DFT results

## YSc2Bi2Te (P63/mmc), (10-11) surface
r²SCAN results
E_surf: 0.7 J m-2

## Pb₂ScOsO₆ (#12), (110) face
r²SCAN results
E_surf: 1.2 J m-2